Simulation summary

[r2SCAN+rVV10] β-Si3N4(0001) slab with 6.0 NH2 and 6.0 NH surface sites per nm², reaction N-SiH3* + N → N-SiH2* + NH (hydrogen abstraction by a radical; following N-H* + SiH3(NiPr2) → N-SiH3* + HNiPr2; the grafted Si is bonded to one NH of the surface), periodic cell with a 1.50 nm² cross section (remark: no other adsorption site was searched): ΔZPE_ads (pre-reaction state) = 0.01 eV
[unimolecular rate theory on ωB97M-V//PBE0-D3(BJ)] gaseous Al(CH3CH(CH2)CH3)I2, 10 Pa in N2 carrier gas at 100 Pa (remark: this method missed its lab check on main-group rates): base-10 logarithm of the total one-step unimolecular dissociation rate in s⁻¹ at 100 °C = -3.5, base-10 logarithm of the total one-step unimolecular dissociation rate in s⁻¹ at 200 °C = -0.1, base-10 logarithm of the total one-step unimolecular dissociation rate in s⁻¹ at 300 °C = 2.1, base-10 logarithm of the total one-step unimolecular dissociation rate in s⁻¹ at 400 °C = 3.7, T(k_tot = 0.01 s⁻¹) for one-step unimolecular decomposition = 140 °C
[harmonic transition-state theory on optB88-vdW//rev-vdW-DF2] HN(CH3)2* → N(CH3)2* + H* on Hf/N-terminated HfN(100) (remark: the same calculation in rev-vdW-DF2 missed its lab check on barriers; the program warned about an electronic state): lg(k_fwd/s⁻¹) at 200 °C = 5.3, lg(k_fwd/s⁻¹) at 300 °C = 6.6, lg(k_fwd/s⁻¹) at 400 °C = 7.6, log₁₀(k_−1/s⁻¹), reverse step, per site with θ = 1 for each reacting adsorbate, T = 300 °C = -1.6, log₁₀ of the surface reaction probability per collision from the gas phase at 300 °C = -0.1
[DFT-PBEsol] orthorhombic rhodium monosilicide (RhSi) [No. 62], random distribution of Rh on the Si sublattice, concentration 12% on the silicon sublattice, 6.0 per 100 sites overall (remark: many defects may have changed form on relaxing; a cell changed shape, which a film might not allow): RMS atomic displacement from lattice sites = 0.24 Å, largest principal strain against the perfect crystal at equal volume (in any cell, uncertain by up to 2 points) = 5.6 %